compound	symmetry	case	method	remark	result	experiment
Be2Zn2STe3	Pmm2	at 0.5 GPa	DFT (PBEsol)	-	hole mass (harmonic mean over directions) 0.283 m_e; median energy of the optical transitions 5.005 eV	-
monoclinic Pb3ZrTiSnO9	Cm	ε_biax = -1% in the (010) plane	DFT (PBEsol)	-	hole mass (harmonic mean over directions) 0.666 m_e; energy relative to the unstrained cell 2.098 meV/atom; mean in-plane stress, positive in tension -2.210 GPa	-
tetragonal Ba3HfSnO7	I4mm	-	MS-PBEl	doubtful	hole mass (harmonic mean over directions) 1.575 m_e	-
SnGe5N8	F-43m	-	DFT (r2SCAN)	-	hole mass (harmonic mean over directions) 0.934 m_e; shear modulus (Hill average) 148.4 GPa; Young's modulus (Hill average) 366.8 GPa; elastic constant C11 349.2 GPa; elastic constant C12 172.9 GPa	-
cubic Bi2Ge2O7	Fd-3m	+2.4% axial strain along [001] at fixed cross-section	DFT (r2SCAN)	-	hole mass (harmonic mean over directions) 2.591 m_e; energy relative to the unstrained cell 6.226 meV/atom; uniaxial stress, positive in tension 7.264 GPa	-
C5H10N10O2	P-1	-	rVV10	-	hole mass (harmonic mean over directions) 4.628 m_e	-
alpha-KrF2	I4/mmm	at 2 GPa	r2SCAN+rVV10	doubtful	hole mass (harmonic mean over directions) 2.203 m_e	-
tetragonal SrCu2SiS4	P-42c	pressurized to 6 GPa	DFT (r2SCAN)	-	hole mass (harmonic mean over directions) 1.355 m_e	-
Mg2PbZnS4	P3m1	on the lattice of Mg2HgZnS4	DFT (LDA)	doubtful	hole mass (harmonic mean over directions) 1.176 m_e	-
tetragonal SnGeSi6	I-4	ε_biax = +2.4% in the (100) plane	DFT (r2SCAN)	-	hole mass (harmonic mean over directions) 0.168 m_e; energy relative to the unstrained cell 11.95 meV/atom; mean in-plane stress, positive in tension 3.541 GPa	-
monoclinic C2H8N2	P2_1/c	pressurized to 3 GPa	rVV10	doubtful	hole mass (harmonic mean over directions) 1.045 m_e	-
α-B	R-3m	ε_biax = +1.6% in the (11-20) plane	LMBJ	-	hole mass (harmonic mean over directions) 0.306 m_e	unstrained B (β-rhombohedral, R-3m): hole mass 1.8 m_e
tetragonal KNaMnH6	P4_2/mmc	-	DFT (r2SCAN)	doubtful	hole mass (harmonic mean over directions) 2.293 m_e	-
monoclinic Ba2SbTaO6	C2/m	-	hybrid DFT (HSE06)	doubtful	hole mass (harmonic mean over directions) 0.335 m_e	-
orthorhombic Al4InP2Sb3	Imm2	uniaxial strain ε = +0.75% along [001]	WC	-	hole mass (harmonic mean over directions) 0.193 m_e	-
LuAuO2	R-3m	-	vdW-DF-C09	-	hole mass (harmonic mean over directions) 0.485 m_e; shear modulus (Hill average) 25.28 GPa; Young's modulus (Hill average) 71.32 GPa; elastic constant C11 185.7 GPa; elastic constant C12 70.17 GPa	-
cubic Pb2AlNbO6	Fm-3m	uniaxial strain ε = +1.2% along [110]	DFT (r2SCAN)	-	hole mass (harmonic mean over directions) 0.444 m_e; energy relative to the unstrained cell 1.313 meV/atom; uniaxial stress, positive in tension 3.074 GPa	-
tetragonal Na3MnCl5	I4/mcm	-	HISS	-	hole mass (harmonic mean over directions) 2.304 m_e; largest spin moment on one atom 4.507 μB	-
rhombohedral Sr2SbI	R-3m	-	mBJ	-	hole mass (harmonic mean over directions) 0.729 m_e	-
trigonal NaCuCdS2	P3m1	pressurized to 4.5 GPa	DFT (PBEsol)	doubtful	hole mass (harmonic mean over directions) 0.264 m_e	-
Mo2S3Te	-	sheet	DFT (r2SCAN)	-	hole mass (harmonic mean over directions) 3.062 m_e	-
monoclinic Mg2SnZnO4	P2/m	-	BLYP+D3	-	hole mass (harmonic mean over directions) 0.888 m_e	-
monoclinic Cd3Mg3S2Te4	Pm	-	DFT (r2SCAN)	-	hole mass (harmonic mean over directions) 0.398 m_e	-
AsS2	C2/m	-	MGGAC	-	hole mass (harmonic mean over directions) 0.449 m_e	-
rock-salt NaCl	Fm-3m	+1.5% biaxial strain in the (110) plane	DFT (LDA)	-	hole mass (harmonic mean over directions) 1.259 m_e; energy relative to the unstrained cell 1.729 meV/atom; mean in-plane stress, positive in tension 0.870 GPa	-
tetragonal Li2BaGeO4	I-42m	-	DFT (r2SCAN)	doubtful	hole mass (harmonic mean over directions) 1.232 m_e	-
C32H22Br2O2	P-1	at 2 GPa	vdW-DF-cx	doubtful	hole mass (harmonic mean over directions) 1.137 m_e	-
rhombohedral MgCd2Hg2S5	R3m	pressurized to 4 GPa	revTPSS	-	hole mass (harmonic mean over directions) 0.257 m_e	-
monoclinic S	P2_1/c	pressurized to 8 GPa	GLLB-SC	doubtful	hole mass (harmonic mean over directions) 1.024 m_e	-
orthorhombic SnZrO3	Amm2	ε_biax = +1% in the (010) plane	LMBJ	-	hole mass (harmonic mean over directions) 0.711 m_e	-
rutile SnO2	P4_2/mnm	-	DFT (r2SCAN)	-	hole mass (harmonic mean over directions) 1.426 m_e	-
rhombohedral GaIn4AsP4	R3m	-	DFT (r2SCAN)	-	hole mass (harmonic mean over directions) 0.152 m_e	-